CHGNet 0.3.0 (machine-learned potential) gives thorium dodecaboride in Fm-3m (biaxially strained by +1.2% in the (111) plane) a cell volume per atom of 8.6 Å3/atom.

DFT-r2SCAN gives As6 Ga5 In1 in P3m1 a ΔH_f of -0.43 eV atom⁻¹.

GFN1-xTB (tight binding) predicts that As1 Ga3 P2 in Cc has a cell volume per atom of 22.9 Å3/atom.

rigid-ion Morse (force field) gives Ba1 Ca1 O6 Ti2 in P4mm (remark: doubtful) a Voigt–Reuss–Hill shear modulus of 90.98 GPa, a Young's modulus (Voigt–Reuss–Hill average) of 231.2 GPa, an elastic stiffness constant C11 of 247.6 GPa, an elastic stiffness constant C12 of 137.1 GPa, an elastic stiffness constant C13 of 125.2 GPa and an elastic stiffness constant C33 of 243.6 GPa.

PET-OMat-S (machine-learned potential) gives Ge1 Ni3 Pd1 Si3 in Pm a bulk modulus of 149 GPa.

PET-OMAD-S (machine-learned potential) gives C2 Si1 Zr1 in P6₃mc (biaxially strained by -1% in the (0001) plane) a strain energy per atom of 2.343 meV atom⁻¹ and an avg. in-plane stress (+ = tension) of -2.801 GPa.

HSE06@PBE predicts that a free-standing 2D crystal of Bi2 Se1 Te2 (-2% in-plane uniaxial strain perpendicular to the shortest lattice vector) has a calculated band gap E_g of 1.50 eV.

DFT-PBEsol predicts that Al1 Ga1 In1 P3 in Cm (biaxially strained by -0.8% in the (100) plane) has a reciprocal of the direction-averaged inverse hole effective mass of 0.258 m_0, a strain energy per atom of 1.461 meV atom⁻¹ and an avg. in-plane stress (+ = tension) of -1.292 GPa.

When unstrained VOCl (orthorhombic, Pmmn) is measured, the ordered moment is 1.48 μB (for V, 4 K). r2SCAN+D3(BJ) gives VOCl in Pmmn (+1.5% biaxial strain in the (001) plane) a maximum atom-resolved spin moment of 1.537 μ_B, a strain energy per atom of 4.497 meV atom⁻¹ and an avg. in-plane stress (+ = tension) of 2.908 GPa.

PBE+rVV10L predicts that Fe5 Ge2 Mn1 Sn2 in Cm (uniaxial [100] strain of +3%) has a density of states within about 0.2 eV of the Fermi energy of 0.569 states/eV per atom, a DOS spin polarization near E_F of -2.75 % and a maximum atom-resolved spin moment of 2.166 μ_B.

When unstrained ZrO2 (tetragonal, P42/nmc) is measured, the band gap is 5.8 eV. HSE06@PBE predicts that tetragonal zirconium dioxide (biaxially strained by +3.6% in the (001) plane) has a calculated band gap E_g of 5.35 eV.

DFT (LDA) gives a free-standing 2D crystal of S1 Sb2 Se1 Te1 (ε_biax = +1.5% in plane) (remark: doubtful) a VBM depth below vacuum of 5.22 eV.